{"compound": "clean (010) surface of β-Ga₂O₃", "system": "C atom (in C2H3O2; bonded to 2 O and C) of reacted acetic acid (split into C2H3O2 (on Ga) and H (on O)), adsorption density 0.73 nm⁻²", "method": "r2SCAN on r2SCAN+rVV10 geometries", "remark": "the surface is metastable, as it has a lower form; other products may be lower", "ground-state partial charge on C from Bader analysis [e]": 1.63}
{"compound": "Ru(0001) with 1 ML of H in fcc sites", "system": "C atom (in C2H5O; bonded to 3 H and C) of reacted MeCHO (turned into C2H5O (with H from the slab, on Ru)), adsorption density 0.99 nm⁻²", "method": "r2SCAN on r2SCAN+rVV10 geometries", "remark": "other products may be lower; the hole is probably overscreened in this small cell", "atoms-in-molecules (AIM) charge on C with the core vacancy present and its charge counted [e]": -1.13, "gain in QTAIM electron population of the adsorbate due to the core hole (exaggerates the charge transfer)": 0.31}
{"compound": "β-Si3N4(0001) with 6.0 F and 6.0 NH per nm²", "system": "C atom (in C2H6Al; bonded to 3 H and Al; one of 2 alike) of reacted AlMe3 (split into C2H6AlF (with F from the slab, with no bond to the surface) and CH3 (on Si)), adsorption density 0.67 nm⁻²", "method": "r2SCAN on r2SCAN+rVV10 geometries", "remark": "other products may be lower", "ground-state partial charge on C from Bader analysis [e]": -0.71, "atoms-in-molecules (AIM) charge on C with the core vacancy present and its charge counted [e]": -1.37, "gain in QTAIM electron population of the adsorbate due to the core hole (exaggerates the charge transfer)": 0.10}
{"compound": "hydroxyl-covered monoclinic HfO₂(-111) with OH densities of 2.3 nm⁻² (terminal) and 2.3 nm⁻² (bridging)", "system": "C atom (bonded to 2 O and C) of intact adsorbed EtCOOH, adsorption density 0.76 nm⁻²", "method": "r2SCAN on r2SCAN+rVV10 geometries", "remark": "at best metastable, as a reacted form is lower; less sure, as electrons probably drifted into a level that the hole pulls down", "atoms-in-molecules (AIM) charge on C with the core vacancy present and its charge counted [e]": 0.49, "gain in QTAIM electron population of the adsorbate due to the core hole (exaggerates the charge transfer)": 0.27}